Computed values

indium zinc oxide (amorphous, 5 In per 1 Zn), In atom (neighbours O at 2.03, 2.18, 2.22, 2.24, 2.24 and 2.32 Å; nearest metal In at 3.19 Å; 2.56 Å from the defect) at interstitial H (charge +1; as a hydroxyl; nearest metals Zn at 2.5 Å, In at 2.6 Å, In at 2.7 Å, In at 2.9 Å and In at 3.1 Å) by DFT-r2SCAN (remark: such values missed their lab check, which had only other elements; a learned potential made the glass) -> quadrupole coupling constant C_Q of ¹¹⁵In -247 MHz, electric field gradient asymmetry parameter 0.16
amorphous InGaZnO_x (In/Ga/Zn molar ratio 10/1/1), In atom (neighbours O at 2.08, 2.10, 2.16 and 2.17 Å; H at 1.89 Å; nearest metal Ga at 3.22 Å; 1.89 Å from the defect) at two interstitial H from a split H2 (charge 0; as one H on metal and a hydroxyl; the metals nearest to either H are In at 1.9 Å, In at 2.0 Å, In at 2.5 Å, In at 2.6 Å and In at 2.7 Å) by HSE06 on r2SCAN geometries (remark: such values missed their lab check, which had only other elements; a learned potential made the glass; the sign means little, as η is near 1) -> quadrupole coupling constant C_Q of ¹¹⁵In 216 MHz, electric field gradient asymmetry parameter 0.95